{"formula": "Pd3RhTe6", "sg": "R3, #146", "case": "Se dopant on a Te site (Se_Te) (site 2 of 2), site fraction 1/18", "xc": "MS-PBEl", "density of states within about 0.4 eV of the Fermi energy [states/eV per atom]": 0.528}
{"formula": "kieserite-type H2NiSeO5", "case": "neutral vacant H site (Va_H), cell size N_atoms = 36", "xc": "DFT (r2SCAN)", "photon energy at which the absorption coefficient reaches 10 μm⁻¹ [eV]": 4.044, "reflectance (589 nm) [%]": 9.993, "n at 589 nm": 1.910, "extinction coefficient at 589 nm": 0.144, "n at 193 nm": 1.710, "extinction coefficient at 193 nm": 0.575}
{"formula": "MnW4", "sg": "I4/m, #87", "xc": "SevenNet-0 (machine-learned potential)", "remark": "without LO-TO splitting", "highest phonon wavenumber at q = 0 (without LO–TO splitting) [cm^-1]": 236}
{"formula": "ordered MgGe0.5Si0.5O3", "sg": "P2_1/c, #14", "xc": "DFT-PBEsol", "harmonic mean of the directional hole effective masses [m₀]": 1.544, "modulus of rigidity (Hill average) [GPa]": 139.1, "modulus of elasticity (Hill average) [GPa]": 344.6, "ν (Hill average)": 0.238, "isotropic aggregate VP [km/s]": 9.310}